Compound & System & Theory & Remark & E$_{ads}$ of the reactant (negative if bound) [eV] & Product energy relative to the separated reactants [eV] \\
\hline
Si(100)-(2×1), with one F on each dimer atom & etch step (*Ge)2(*GeF)SiF + HF(g) → (*Ge)(*GeF)SiF2 + *GeH (HF breaking the Si-Ge back bond; Ge in place of three of the site's Si neighbours), 1.18 nm² cell & RPBE//r²SCAN+rVV10 & not checked against measurements & 0.00 & -0.19 \\